A Zn atom (bonded to 5 O; 2.52 Å from the defect) at interstitial H (charge +1; as a hydroxyl; nearest metals Ga at 2.4 Å, Zn at 2.4 Å, Zn at 2.5 Å, Zn at 2.8 Å and Ga at 2.9 Å) in amorphous InGaZnO4 was studied in LAK on r2SCAN geometries (remark: such values missed their lab check; a learned potential made the glass), where its quadrupole coupling C_Q of ⁶⁷Zn equals -22.2 MHz.